| compound | system | method | remark | electric quadrupole interaction constant C_Q(⁶⁷Zn) [MHz] |
|---|---|---|---|---|
| amorphous InGaZnO4 of low density (5.24 g/cm³) | Zn atom (bonded to 4 O at 1.92 to 2.06 Å), defect-free, quenched sample 2 | LAK on r2SCAN geometries | such values missed their lab check; a learned potential made the glass | -26.2 |